evGW@r2SCAN run on Cl2I4K2Ti (space group C2/m), in the K2HfCl2I4 lattice finished: calculated electronic band gap = 3.96 eV
DFT (LDA) run on AlKS2 (space group R-3m) (remark: without LO-TO splitting) finished: ω_max(Γ) = 428 cm⁻¹
SevenNet-0 (machine-learned potential) run on FeNi2Pt (space group P4/mmm) finished: shear modulus (VRH average) = 42.99 GPa, Young's modulus (Voigt–Reuss–Hill average) = 115.7 GPa, C11 = 143.9 GPa, C12 = 110.5 GPa, C13 = 109.3 GPa, C33 = 183.3 GPa
SevenNet-0 (machine-learned potential) run on IrO12Sm6 (space group R-3) (remark: without LO-TO splitting) finished: ω_max(Γ) = 616 cm⁻¹
DFT-r2SCAN run on Be5S4Te (space group I-4m2) finished: electron effective mass m* = 0.40 mₑ
r2SCANh+SOC run on CaMgZn2Bi2N6 (space group P1) finished: calculated electronic band gap = 0.95 eV
DFT-r2SCAN run on CVW (space group P31m), in the TiWC lattice finished: phonon-induced electrical resistivity parallel to the basal plane at room temperature = 57.48 uOhm cm, e-ph resistivity at room temperature (I ∥ c) = 45.22 uOhm cm, dimensionless electron–phonon coupling λel-ph = 0.633, 300 K electron mean free path = 2.654 nm
LAK run on Au2GeSc2Sn (space group P-4m2) (remark: doubtful: it includes the strain energy of another functional's geometry) finished: ΔH_mix relative to ScAuSn (F-43m) and ScAuGe (F-43m) = 15.48 meV per atom
mBEEF run on RbGaPH (space group P63mc) finished: atomic volume = 22.0 A^3/atom
DFT (LDA) run on Cd3Mg2S6Zn (space group C222) finished: calculated lowest direct bandgap = 1.619 eV
DFT-PBEsol run on La2Ge2Se (space group R-3m) (remark: without LO-TO splitting) finished: ω_max(Γ) = 200 cm⁻¹
vdW-DF-cx run on Ca2H4Pd (space group I4/mmm) finished: C13 = 28.67 GPa, C33 = 102.0 GPa, C44 = 24.75 GPa, Poisson's ratio (Hill) = 0.244, polycrystalline longitudinal sound velocity = 5.029 km/s, transverse elastic wave velocity in the polycrystal = 2.925 km/s
DFT-r2SCAN run on YScIn2N4 (space group P4mm), -2% uniaxial strain along [001] finished: atomic volume = 12.8 A^3/atom
vdW-DF2 run on CaMg2O6W (space group R3) (remark: doubtful) finished: electron effective mass m* = 3.25 mₑ
DFT-r2SCAN run on CdPb6Se7 (space group I4/mmm) finished: unit-cell edge length a = 4.345 Å, c lattice constant = 42.61 Å, density ρ = 7.881 g/cc, mean NN distance = 2.933 Å
r2SCAN+SOC run on HgZnSe2 (space group Pmc21) finished: electron effective mass m* = 0.05 mₑ
r2SCAN+D3(BJ)-ATM run on YHfPdCu (space group F-43m) finished: atomic volume = 19.0 A^3/atom
PBEsol+DMFT run on rhombohedral FeLaO3, biaxial ε∥ = +2.4%, (0001) plane finished: maximum PM-phase persistent d-shell moment = 4.664 Bohr magnetons, highest instantaneous on-site magnetic moment of the d electrons = 4.694 Bohr magnetons
GW (G0W0@HSE06) run on AsB5N3P (space group Imm2), +0.75% shear, axes [001] and [100] finished: calculated lowest direct bandgap = 1.606 eV
SOGGA run on LaLi2Pd2 (space group Fmmm) finished: atomic volume = 18.8 A^3/atom
DFT-r2SCAN run on As3BiHg2Sn2 (space group C2) finished: calculated electronic band gap = 0.00 eV
DFT-r2SCAN run on Co2GeNiSi (space group P-6m2), pressurized to 12 GPa finished: volume change = -5.120 %
PET-MAD-S 1.6 (machine-learned potential) run on CaCl2I2Rb2 (space group I4/mmm), +2% (001) biaxial strain, out-of-plane dimension fixed finished: elastic strain energy = 4.542 meV per atom, average in-plane normal stress (+ tensile, − compressive) = 0.892 GPa
DFT-PBEsol run on Au3PtGa4 (space group P4/mmm) finished: atomic volume = 16.3 A^3/atom
DFT-r2SCAN run on Mg3SSe2 (space group Immm), at 5 GPa finished: unit-cell edge length a = 3.720 Å, unit-cell parameter b = 5.269 Å, c lattice constant = 11.17 Å, density ρ = 3.987 g/cc, mean NN distance = 2.601 Å, minimum first-shell coordination distance d_min of S = 2.567 Å
DFT-HSE06 run on Au3Li (space group Pm-3m) finished: mean density of states in a window of roughly ±0.2 eV centred on EF = 0.294 states/eV per atom, average Fermi velocity = 8.675 10⁵ m/s
revTPSS run on Li4RaSb2 (space group R-3m), +0.5% biaxial strain in the (0001) plane finished: elastic strain energy = 0.301 meV per atom, average in-plane normal stress (+ tensile, − compressive) = 0.386 GPa
DFT-r2SCAN run on N2TiWZr (space group Cc) (remark: doubtful) finished: intrinsic resistivity at 300 K = 85.7 uOhm cm
DFT (LDA) run on AgGeSb (space group P213) (remark: doubtful: it includes the strain energy of another functional's geometry) finished: heat of formation = 0.22 eV/atom
rVV10 run on Pd5Se2Sn (space group I4/mmm), biaxial ε∥ = +1.5%, (001) plane finished: atomic volume = 19.2 A^3/atom
SevenNet-0 (machine-learned potential) run on Ge2Si2Ti3Zr (space group Pm) finished: incompressibility = 120 GPa
DFT-PBEsol run on Mo2NbRu4Si5 (space group I4/mmm) finished: C33 = 400.9 GPa, C44 = 87.84 GPa, Poisson's ratio (Hill) = 0.344, polycrystalline longitudinal sound velocity = 6.628 km/s, transverse elastic wave velocity in the polycrystal = 3.232 km/s, elastic Debye temperature θD = 456.2 K